First-principles data

- CdGeTi$_2$O$_6$ (R3): SevenNet-l3i5 (machine-learned potential) C$_{11}$ 178.6 GPa, C$_{12}$ 93.64 GPa, C$_{13}$ 46.38 GPa, C$_{33}$ 75.70 GPa, C$_{44}$ -3.46 GPa